Simulation summary

LaTaSi3, (11-20)-cut slab, ≈9-Å-thick layer, indices in the ordered crystal's lattice basis by r2SCAN => workfunction 4.35 eV